Simulation summary

Al<sub>2</sub>BP<sub>2</sub>As (P3m1, #156), neutral vacancy on the boron sublattice, 54-atom supercell, referenced to the pure elements by MACE-MPA-0 (machine-learned potential) => formation energy 0.5 eV
MgTiTa (P4/nmm, #129) by EAM (force field) => atomic volume 20 Å3/atom
Al<sub>2</sub>S<sub>3</sub> (R-3, #148) by MVS => calculated widest band gap in the vicinity of the Fermi level 3.067 eV, calculated HOMO-LUMO energy gap ΔE<sub>HL</sub> 3.067 eV [experiment: Al2S3 (α, P61): band gap 4.1 eV (300 K)]
Ti3RhPt2 (P4/mmm), (101) surface, 10.9 Å film by WC => density of electronic states g(E) within roughly 0.2 eV on either side of the Fermi level 1.174 states/eV per atom
Rh<sub>4</sub>Co (I4/m, #87), (110) surface plane, film thickness 12.5 Å by r2SCAN+rVV10 => density of electronic states g(E) within roughly 0.2 eV on either side of the Fermi level 1.326 states/eV per atom, spin polarization around the Fermi energy -3.11 %, largest local magnetic moment (spin contribution) 2.293 μ_B
Cd<sub>3</sub>Al<sub>2</sub>GaAs<sub>3</sub>Se<sub>3</sub> (Cm, #8) by r2SCAN => mean interatomic distance between aluminum and its 4 nearest neighbouring atoms 2.469 Å, mean interatomic distance between gallium and its 4 nearest neighbouring atoms 2.481 Å
Ta2Nb3C4 (C2/m), neutral Ta-on-Nb antisite (6-fold site), 27-atom cell by r2SCAN => density of electronic states g(E) within roughly 0.4 eV on either side of the Fermi level 0.313 states/eV per atom
ZrNbNiP (P2<sub>1</sub>/m, #11) by HISS => calculated band gap 0.0 eV
Hf<sub>2</sub>MoZn<sub>2</sub> (Cmmm, #65), substitutional tungsten impurity at the molybdenum site, site fraction 1/7 by PET-OMat-S (machine-learned potential) => substitutional energy 0.3 eV
YCu<sub>4</sub>As<sub>2</sub> (P4<sub>2</sub>/mnm, #136) by PBEsol => softest optical mode frequency at q = 0 (negative if unstable) 79.78 cm-1
Co<sub>2</sub>Te<sub>2</sub>ClBr (Pmm2, #25), nanosheet, 1L by HISS => magnetic moment 0.1 μB/atom
fluorite CaF<sub>2</sub>, substitutional nickel impurity at the calcium site, site fraction 1/8 by B3LYP (remark: doubtful) => calculated widest band gap in the vicinity of the Fermi level 3.927 eV [experiment: undoped CaF2 (Fm-3m): band gap 12.0 eV (298 K)]
MgGa2 (Fd-3m), neutral Mg vacancy, 48-atom cell by r2SCAN (remark: doubtful) => density of electronic states g(E) within roughly 0.4 eV on either side of the Fermi level 0.411 states/eV per atom
PaCl4 (I41/amd), (001) surface, 9.4 Å film by r2SCAN => magnetic moment 0.2 μB/atom
Zr6AlN (R-3) by PET-OMAD-S (machine-learned potential) => single-crystal elastic constant C44 39.29 GPa, ν<sub>VRH</sub> 0.327, longitudinal sound velocity v<sub>l</sub> (polycrystalline) 5.061 km/s, shear sound speed (polycrystalline) 2.566 km/s, elastic-constant Debye temperature T<sub>D</sub> 319.3 K
Pb3Sn2S4Se (I4mm), (100) surface, 8.3 Å film by PBEsol => average nearest-neighbor distance 2.704 Å, extent of the slab's atomic coordinates along the surface normal 7.591 Å, minimum nearest-neighbour distance 2.637 Å